Computed values

Formula & Case & Method & Remark & Net spin on all the Ge atoms [electrons] & Net spin on all the In atoms [electrons] & Net spin on all the N atoms [electrons] \\
\hline
germanium & indium substitutional paired with a nitrogen substitutional, expt. lattice, charge state -1, total spin 1/2, point group ≈ C3v & r2SCAN on HSE06 geometries & the cell is far too small for this state; sensitive to the k-mesh & 0.92 & 0.02 & 0.06 \\